Crystal; Space group; Case; Method; Mean density of states in a window of roughly ±0.2 eV centred on EF [states/eV per atom]; E(ε) − E(0) [meV atom⁻¹]; Half-trace of the in-plane stress tensor (compression negative) [GPa]
tetragonal Bi2O2Te (bismuth oxytelluride); I4/mmm; +0.8% (100) biaxial strain; r2SCAN; 0.029; 0.907; 1.024